Calculated properties

DFT-r2SCAN gives Ru4ZnP2 (Pnma, no. 62) a resistivity times mean free path along worst axis of 240 ×10⁻¹⁶ Ω m².